## amorphous InGaZnO4 of low density (5.24 g/cm³), H atom (of a hydroxyl; nearest O at 0.969 and 2.35 Å; its O has In at 2.12 Å (which has 5 O), In at 2.19 Å (6 O)) at an O vacancy holding two H (charge +2; as one H on metal and a hydroxyl; the missing O was bonded to 2 In and 1 Ga; nearest metals Ga at 1.8 Å, In at 2.3 Å, In at 2.4 Å, Ga at 3.2 Å and In at 3.4 Å)
r²SCAN results
remark: such values missed their lab check, which had only other elements; a learned potential made the glass
²H quadrupole coupling C_Q (eQV_zz/h): 0.291 MHz
ηQ: 0.07

## α-cristobalite SiO₂(101) surface with 4.9 NH₂/nm², band of the Si-N stretch of NH bonded to Hf and Si (mixed with the motion of the slab's own bonds; bend of NH bonded to Hf and Si; one mode per cell) at the reacting site after the step N-H* + Hf(NEtMe)4 → N-Hf(NEtMe)3* + HNEtMe, 1.6 nm² cell
rev-vdW-DF2 results
remark: such values missed their lab check in r2SCAN+rVV10; one of several forms of this termination; the product may have lower forms
harmonic frequency ω: 912 cm⁻¹

## unpassivated Si(100) surface, p(2×2) reconstruction with buckled dimers, etch step (*Si)2(*SiBr)SiBr → (*Si)2SiBr2 + *Si (Br moving from its neighbour; once the site has reacted with 1 Br2), 1.18 nm² cell
rev-vdW-DF2//r²SCAN+rVV10 results
remark: not checked against measurements; other bonds change too
reaction energy (to the product, at the best site found): 2.22 eV

## clean Ru(0001) surface, reaction nPrCOOH → C4H7O2* + H* (by O-H scission; nPrCOOH = butanoic acid), 1.01 nm² cell, gas at 10 Pa
transition-state theory on rev-vdW-DF2//r²SCAN+rVV10 results
remark: this method missed its lab check on sticking probabilities; with estimated vibrations
Arrhenius parameter Ea for the rate constant from the adsorbed state at 250 °C: 0.23 eV
decadic logarithm of the rate coefficient in s⁻¹ for reaction out of the adsorbed state at 250 °C: 10.9
log10(k_rev/s⁻¹) at 250 °C: 1.0
log10 of the reactive sticking coefficient at 250 °C: 0.0